{"formula": "gas-to-solid reaction forming one W(s) from WCl6(g) and 3/2 CH3OH(g), with 3/2 CO(g) and 6 HCl(g) as by-products", "xc": "CCSD(T) with measured sublimation enthalpies", "enthalpy of reaction at 298 K [eV]": 1.24}
{"formula": "reaction cyclo[CCCHCHCHCH]* → CCHCHCHCHC* on Si/Ti-terminated C54-TiSi2(131) (axes a < b < c)", "xc": "RPBE//rev-vdW-DF2", "remark": "a much lower path may exist", "intrinsic activation energy of the surface step, from the adsorbed reactant [eV]": 1.43}
{"formula": "Ga vacancy with added 2 H near the interface of pseudomorphic Al0.25Ga0.75N on GaN(0001)", "case": "4.2 Å into the Al0.25Ga0.75N from interface 1, the Ga face, (0001), of GaN against Al0.25Ga0.75N", "xc": "HISS", "remark": "one site in one model; a broken-symmetry spin state; not checked against measurements", "E_B (positive = exothermic binding) from 2 atomic H, same charge +1 on both sides of the reaction [eV]": 9.48}
{"formula": "Pd2Si", "sg": "P-62m", "case": "free-standing 1.24 nm diameter [0001] nanowire, 30 atoms per repeat, as Pd20Si10", "xc": "DFT-r2SCAN", "remark": "not checked against measurements", "formation energy per atom relative to the parent bulk crystal at 0 K [eV per atom]": 0.507, "(E − E_bulk)/A at 0 K (A the nominal surface area) [J m-2]": 1.78}
{"formula": "O monovacancy close to the am-Al2O3/beta-Ga2O3(-201) heterointerface", "case": "3.7 Å into the amorphous Al2O3 from interface 1, at a site bonded to 3 Al", "xc": "HISS", "remark": "one site in one model; a metastable level in HSE06; a lower structure may be missing; the same calculation in HSE06 missed its lab check", "(+2/+1) charge-state transition level above the valence-band edge of β-Ga2O3 [eV]": 5.13}
{"formula": "gaseous NiH(dmamp)", "case": "name: (1-dimethylamino-2-methyl-2-propoxo)hydridonickel", "xc": "ωB97M-V//ωB97X-D3(BJ)", "ground-state multiplicity": 3}
{"formula": "amorphous In-Ga-Zn-O (In:Ga:Zn = 5:1:3)", "case": "In atom (with a share of the trapped electrons; neighbours O at 2.20, 2.22, 2.23 and 2.25 Å; nearest metal In at 2.91 Å; 1.82 Å from the defect) at an O vacancy with one H 2.5 Å away (charge -1; as H on metal; the missing O was bonded to 2 In, 1 Ga and 1 Zn; the metals nearest to the vacant site are In at 1.8 Å, In at 1.9 Å, In at 2.7 Å, In at 3.3 Å and Ga at 3.6 Å)", "xc": "LAK on r2SCAN geometries", "remark": "such values missed their lab check, which had only other elements; a learned potential made the glass; it may ionize in a larger cell; metals trap two of the electrons, and in HSE06 such forms are almost never as stable as charge +1", "QCC C_Q for In-115 [MHz]": 242, "quadrupolar asymmetry": 0.72}
{"formula": "Ti", "sg": "P6_3/mmc", "case": "triangular cluster of 15 Ti adatoms on the (0001) surface, unreconstructed, one layer high on the crystal's own sites, 6×6 cell, bounded by B steps (triangular microfacets)", "xc": "DFT-PBEsol", "electron work function [eV]": 3.69}
{"formula": "reaction Ni(CH2CHCH2)(Cp)* → Ni(cyclo[CCHCHCHCH])(CH2CHCH2)* + H* on Ni-terminated δ-Ni2Si(100) (axes b < a < c) precovered with 13.4 Si per nm²", "case": "1.05 nm² cell", "xc": "r2SCAN+rVV10//rev-vdW-DF2", "remark": "the same calculation in rev-vdW-DF2 missed its lab check on clean surfaces' barriers; the surface itself rearranges; DFT didn't follow the whole path", "intrinsic activation energy of the surface step, from the adsorbed reactant [eV]": 1.11, "apparent activation energy relative to the gas-phase reactant [eV]": -1.49}
{"formula": "wurtzite ZnO containing 8.33 at.% calcium relative to total cations", "case": "(0001) film at +2% biaxial strain, one quasi-random Zn44Ca4O48 cell, uniform polarization reversal through the layered hexagonal structure", "xc": "DFT (LDA)", "remark": "the same calculation in r2SCAN+rVV10 missed its lab check; real films switch at far lower fields", "E_c (intrinsic, max. path slope, forward) [MV/cm]": 18.8, "intrinsic E_c from the steepest slope of the path (backward) [MV/cm]": 18.8}
{"formula": "TaN", "sg": "P-62m", "case": "Na migration by the vacancy mechanism, on Ta's site, paired with a vacancy of Ta", "xc": "optB86b-vdW on r2SCAN geometries", "remark": "not checked against measurements; activation energies built on it missed their lab check", "migration energy in the (001) plane [eV]": 3.98, "upper bound on the 3D migration barrier [eV]": 4.39, "peak energy of the highest impurity–vacancy exchange step, measured from the most strongly bound impurity–vacancy pair [eV]": 1.34}
{"formula": "bare Mo(110)", "case": "band of the C-C stretch of CH bonded to two C and Mo (mixed with the bend of CH bonded to two C and Mo; bend of CH bonded to two C and two Mo; the 3rd highest in wavenumber of 3 such; one mode per cell) at the reacting site after the step aniline → NHPh* + H* (aniline dissociates at a bond to H), 1.1 nm² cell", "xc": "rev-vdW-DF2", "remark": "the product may have lower forms", "mean bond distance of the stretching bonds [angstrom]": 1.447}
{"formula": "tetragonal (P42/nmc) Hf0.25Zr0.75O2 with Ti on 3.12% of the cation sites", "case": "stress-free, one quasi-random Zr24Hf7TiO64 cell", "xc": "DFT-r2SCAN", "remark": "not checked against measurements", "min(a_pc, b_pc, c_pc) [angstrom]": 5.079, "pseudocubic lattice parameter b_pc, with a_pc ≤ b_pc ≤ c_pc [angstrom]": 5.079, "maximum pseudocubic lattice parameter [angstrom]": 5.221}
{"formula": "bare anatase TiO2(101) slab", "case": "ordered monolayer of the carboxylic acid C13H23F3O2 (R-COOH → RCOO* + H*, R = 12,12,12-trifluorododecyl, H* on a surface anion), 3.45 molecules per nm², 2 per cell", "xc": "rev-vdW-DF2", "gauche defect count of the molecular tails [per cell]": 0, "average number of bonds anchoring the adsorbate to the surface [per molecule]": 1.5, "mean bond length between adsorbate O and surface Ti [angstrom]": 2.05}
{"formula": "Li/Y co-substituted wurtzite ZnO with cation-site fractions of 8.33% Li and 8.33% Y", "case": "stress-free, one quasi-random Zn40Li4Y4O48 cell, uniform polarization reversal through the layered hexagonal structure", "xc": "DFT-PBEsol", "remark": "not checked against measurements", "barrier height for polarization switching [meV per formula unit]": 71.8, "E_reversed − E_initial (dopants fixed in place) [meV per formula unit]": -3.7, "½ΔP on switching, c-axis component [μC/cm2]": 75.0}
{"formula": "uncovered monoclinic WO3 (001)", "case": "etch step Cl2(g) → Cl (on 1 O) + Cl (on 1 W) (Cl2 breaking its Cl-Cl bond), 1.08 nm² cell", "xc": "transition-state theory on RPBE//r2SCAN+rVV10", "remark": "not checked against measurements", "log10 of the gas-surface reaction rate per open site in s⁻¹ at 1 Torr and 25 °C, gas phase as the initial state": -32.0, "log10 of the gas-surface reaction rate per open site in s⁻¹ at 1 Torr and 250 °C, gas phase as the initial state": -17.6, "log10 of the gas-surface reaction rate per open site in s⁻¹ at 1 Torr and 600 °C, gas phase as the initial state": -9.8}